Task: estimate the r2SCAN result for Ba3Lu4O9 [R3, #146] (remark: signs depend on the cell's orientation).
Answer: piezoelectric tensor component e11 -0.26 C/m2, piezoelectric tensor component e14 0.11 C/m2, piezoelectric tensor component e15 0.04 C/m2, piezoelectric tensor component e22 0.00 C/m2, piezoelectric tensor component e31 0.20 C/m2 and piezoelectric tensor component e33 0.57 C/m2

Q: What does r2SCAN give for orthorhombic LaTaO4 (remark: signs depend on the cell's orientation)?
A: The piezoelectric tensor component e15 is 0.52 C/m2, the piezoelectric tensor component e24 is 1.20 C/m2, the piezoelectric tensor component e31 is 0.75 C/m2, the piezoelectric tensor component e32 is -0.23 C/m2 and the piezoelectric tensor component e33 is -2.20 C/m2.

Task: estimate the r²SCAN+rVV10 and r²SCAN result for Mg2CdSeS2 [Cmc21] (remark: signs depend on the cell's orientation).
Answer: piezoelectric tensor component e15 -0.20 C/m2, piezoelectric tensor component e24 -0.21 C/m2, piezoelectric tensor component e31 -0.23 C/m2, piezoelectric tensor component e32 -0.23 C/m2 and piezoelectric tensor component e33 0.52 C/m2

Q: What does r2SCAN give for Zn3BeS4 [R3m, #160] (remark: signs depend on the cell's orientation)?
A: The piezoelectric tensor component e15 is 0.02 C/m2, the piezoelectric tensor component e22 is 0.03 C/m2, the piezoelectric tensor component e31 is 0.06 C/m2 and the piezoelectric tensor component e33 is -0.10 C/m2.

Q: What does r2SCAN give for CsLi(NH2)2 [P6222, #180] (remark: signs depend on the cell's orientation)?
A: The piezoelectric tensor component e14 is -0.34 C/m2.

Task: estimate the r2SCAN result for Sr-hardystonite (Sr2ZnSi2O7) (remark: signs depend on the cell's orientation).
Answer: piezoelectric tensor component e14 0.06 C/m2 and piezoelectric tensor component e36 -0.10 C/m2

Q: What does r²SCAN and HSE06 give for MgMnCr4Se8 [F-43m] (remark: signs depend on the cell's orientation)?
A: The piezoelectric tensor component e14 is -0.10 C/m2.

Task: estimate the r2SCAN result for Zr2ON2 [P1, #1] (remark: signs depend on the cell's orientation).
Answer: piezoelectric tensor component e11 -0.08 C/m2, piezoelectric tensor component e12 0.04 C/m2, piezoelectric tensor component e13 0.03 C/m2, piezoelectric tensor component e14 -0.02 C/m2, piezoelectric tensor component e15 -0.03 C/m2 and piezoelectric tensor component e16 0.07 C/m2

Task: estimate the r²SCAN+U and HSE06 result for Sr2YCu2FeO7 [Ima2] (remark: signs depend on the cell's orientation).
Answer: piezoelectric tensor component e15 0.16 C/m2, piezoelectric tensor component e24 0.01 C/m2, piezoelectric tensor component e31 0.23 C/m2, piezoelectric tensor component e32 -0.12 C/m2 and piezoelectric tensor component e33 -0.60 C/m2

Task: estimate the r2SCAN result for Ag3SnF7 [Cm, #8] (remark: signs depend on the cell's orientation).
Answer: piezoelectric tensor component e31 -0.31 C/m2, piezoelectric tensor component e32 -0.24 C/m2, piezoelectric tensor component e33 -0.09 C/m2 and piezoelectric tensor component e35 -0.16 C/m2

Q: What does r²SCAN+rVV10 and HSE06 give for Mg4MnSe5 [Cm, #8] (remark: signs depend on the cell's orientation)?
A: The piezoelectric tensor component e31 is 0.09 C/m2, the piezoelectric tensor component e32 is -0.19 C/m2, the piezoelectric tensor component e33 is 0.11 C/m2 and the piezoelectric tensor component e35 is -0.14 C/m2.

Task: estimate the r2SCAN result for ZnAlPS [R3m, #160] (remark: signs depend on the cell's orientation).
Answer: piezoelectric tensor component e15 0.01 C/m2, piezoelectric tensor component e22 -0.01 C/m2, piezoelectric tensor component e31 0.07 C/m2 and piezoelectric tensor component e33 0.22 C/m2

Q: What does r2SCAN give for CaAgInF6 [P42nm, #102] (remark: signs depend on the cell's orientation)?
A: The piezoelectric tensor component e15 is -0.01 C/m2, the piezoelectric tensor component e31 is -0.03 C/m2 and the piezoelectric tensor component e33 is 0.02 C/m2.

Task: estimate the r²SCAN and HSE06 result for melilite-type Ba2CuGe2O7 (remark: signs depend on the cell's orientation).
Answer: piezoelectric tensor component e14 0.28 C/m2 and piezoelectric tensor component e36 -0.05 C/m2

Q: What does r2SCAN give for triclinic hilgardite (Ca2B5O9Cl·H2O) [P1, #1] (remark: signs depend on the cell's orientation)?
A: The piezoelectric tensor component e31 is 0.09 C/m2, the piezoelectric tensor component e32 is 0.01 C/m2, the piezoelectric tensor component e33 is -0.82 C/m2, the piezoelectric tensor component e34 is -0.15 C/m2, the piezoelectric tensor component e35 is 0.04 C/m2 and the piezoelectric tensor component e36 is 0.10 C/m2.

Task: estimate the r2SCAN result for SiO2 [C2221] (remark: signs depend on the cell's orientation).
Answer: piezoelectric tensor component e14 -0.01 C/m2, piezoelectric tensor component e25 -0.13 C/m2 and piezoelectric tensor component e36 0.02 C/m2

Q: What does r²SCAN+U and HSE06 give for Ni3TeO6 [R3] (remark: signs depend on the cell's orientation)?
A: The piezoelectric tensor component e11 is 0.14 C/m2, the piezoelectric tensor component e14 is -0.09 C/m2, the piezoelectric tensor component e15 is 0.25 C/m2, the piezoelectric tensor component e22 is 0.04 C/m2, the piezoelectric tensor component e31 is 0.16 C/m2 and the piezoelectric tensor component e33 is 0.26 C/m2.

Q: What does r²SCAN+rVV10 and r²SCAN give for Na(H3PO4)(HSO4) [P21, #4] (remark: signs depend on the cell's orientation)?
A: The piezoelectric tensor component e14 is -0.14 C/m2, the piezoelectric tensor component e16 is 0.30 C/m2, the piezoelectric tensor component e21 is 0.33 C/m2, the piezoelectric tensor component e22 is 0.56 C/m2, the piezoelectric tensor component e23 is 0.03 C/m2 and the piezoelectric tensor component e25 is -0.17 C/m2.

Q: What does r2SCAN give for Pb2TiO(SeO3)2ClF [P21, #4] (remark: signs depend on the cell's orientation)?
A: The piezoelectric tensor component e14 is -0.26 C/m2, the piezoelectric tensor component e16 is -0.13 C/m2, the piezoelectric tensor component e21 is -0.30 C/m2, the piezoelectric tensor component e22 is -1.74 C/m2, the piezoelectric tensor component e23 is -0.78 C/m2 and the piezoelectric tensor component e25 is -0.31 C/m2.

Task: estimate the r2SCAN result for Cu2HgSiSe2S2 [C2] (remark: signs depend on the cell's orientation).
Answer: piezoelectric tensor component e14 0.08 C/m2, piezoelectric tensor component e16 0.19 C/m2, piezoelectric tensor component e21 0.45 C/m2, piezoelectric tensor component e22 0.08 C/m2, piezoelectric tensor component e23 -0.29 C/m2 and piezoelectric tensor component e25 -0.28 C/m2

Q: What does r2SCAN give for P2Te2O9 [Cc, #9] (remark: signs depend on the cell's orientation)?
A: The piezoelectric tensor component e11 is 0.05 C/m2, the piezoelectric tensor component e12 is 0.25 C/m2, the piezoelectric tensor component e13 is 0.28 C/m2, the piezoelectric tensor component e15 is 0.03 C/m2, the piezoelectric tensor component e24 is -0.09 C/m2 and the piezoelectric tensor component e26 is -0.10 C/m2.

Task: estimate the r2SCAN result for CdSiN2 [Pna21] (remark: signs depend on the cell's orientation).
Answer: piezoelectric tensor component e15 -0.39 C/m2, piezoelectric tensor component e24 -0.40 C/m2, piezoelectric tensor component e31 -0.47 C/m2, piezoelectric tensor component e32 -0.54 C/m2 and piezoelectric tensor component e33 0.86 C/m2

Task: estimate the r2SCAN result for Hf3SiO8 [P-43m, #215] (remark: signs depend on the cell's orientation).
Answer: piezoelectric tensor component e14 -1.57 C/m2

Task: estimate the r2SCAN result for ZnInON [Pmc21, #26] (remark: signs depend on the cell's orientation).
Answer: piezoelectric tensor component e15 -0.38 C/m2, piezoelectric tensor component e24 -0.56 C/m2, piezoelectric tensor component e31 -0.42 C/m2, piezoelectric tensor component e32 -0.47 C/m2 and piezoelectric tensor component e33 1.26 C/m2

Task: estimate the r2SCAN result for BaPdWO6 [P312, #149] (remark: signs depend on the cell's orientation).
Answer: piezoelectric tensor component e14 -0.18 C/m2 and piezoelectric tensor component e22 -0.28 C/m2

Q: What does r2SCAN give for Bi2ZnB2O7 [Pba2] (remark: signs depend on the cell's orientation)?
A: The piezoelectric tensor component e15 is -0.03 C/m2, the piezoelectric tensor component e24 is 0.37 C/m2, the piezoelectric tensor component e31 is 0.05 C/m2, the piezoelectric tensor component e32 is 0.63 C/m2 and the piezoelectric tensor component e33 is 0.41 C/m2.

Task: estimate the r²SCAN+rVV10 and r²SCAN result for AgInGa4Te8 [C2, #5] (remark: signs depend on the cell's orientation).
Answer: piezoelectric tensor component e34 -0.05 C/m2 and piezoelectric tensor component e36 0.01 C/m2

Task: estimate the r²SCAN+rVV10 and r²SCAN result for CuAlTe2 [Pm, #6] (remark: signs depend on the cell's orientation).
Answer: piezoelectric tensor component e31 0.01 C/m2, piezoelectric tensor component e32 0.00 C/m2, piezoelectric tensor component e33 0.00 C/m2 and piezoelectric tensor component e35 -0.01 C/m2

Q: What does r²SCAN+rVV10 and r²SCAN give for Ag3TaSe2S2 [Cmm2, #35] (remark: signs depend on the cell's orientation)?
A: The piezoelectric tensor component e15 is 0.04 C/m2, the piezoelectric tensor component e24 is -0.05 C/m2, the piezoelectric tensor component e31 is 0.03 C/m2, the piezoelectric tensor component e32 is -0.05 C/m2 and the piezoelectric tensor component e33 is -0.01 C/m2.

Task: estimate the r²SCAN+rVV10 and r²SCAN result for Sn2SeS [Pmn21, #31] (remark: signs depend on the cell's orientation).
Answer: piezoelectric tensor component e15 -0.30 C/m2, piezoelectric tensor component e24 -0.02 C/m2, piezoelectric tensor component e31 -0.12 C/m2, piezoelectric tensor component e32 0.22 C/m2 and piezoelectric tensor component e33 -0.28 C/m2

Task: estimate the r²SCAN+U and HSE06 result for GdCr3(BO3)4 [R32] (remark: signs depend on the cell's orientation).
Answer: piezoelectric tensor component e11 -0.67 C/m2 and piezoelectric tensor component e14 0.35 C/m2

Q: What does r²SCAN+rVV10 and r²SCAN give for ZrP2Se6 [R3, #146] (remark: signs depend on the cell's orientation)?
A: The piezoelectric tensor component e11 is 0.01 C/m2, the piezoelectric tensor component e14 is 0.00 C/m2, the piezoelectric tensor component e15 is 0.02 C/m2, the piezoelectric tensor component e22 is 0.09 C/m2, the piezoelectric tensor component e31 is 0.01 C/m2 and the piezoelectric tensor component e33 is -0.02 C/m2.